Calculated properties

Compound & Space group & Functional & Density of states within about 0.2 eV of the Fermi level [states/eV per atom] & Shear modulus (Hill average) [GPa] & Young's modulus (Hill average) [GPa] & Elastic constant C11 [GPa] & Elastic constant C12 [GPa] & Elastic constant C13 [GPa] \\
\hline
rhombohedral SrBa$_2$Zn$_2$Ga$_2$ & R-3m, no. 166 & GGA-PBEsol & 0.894 & 9.38 & 23.93 & 49.17 & 5.19 & 12.65 \\